[r2SCAN] La17ZrZn17AlSi18 [Pmm2, no. 25]: total magnetic moment per atom = 0.00 μB/atom
[r2SCAN] Gd2YAl3Si2O10N2 [I41/a, no. 88] (remark: the magnetic order is undecided): total magnetic moment per atom = 0.00 μB/atom